{"formula": "reaction HI* → H* + I* on Ru(0001) precovered with 1.3 cod per nm²", "case": "1.59 nm² cell, cod: 1,5-cyclooctadiene", "xc": "rev-vdW-DF2", "remark": "this method missed its lab check on clean surfaces' barriers; any barrier to entering the layer is left out; the saddle is mainly another motion than the bond's breaking", "energy of the activated complex relative to the reactant in the gas phase [eV]": -0.57}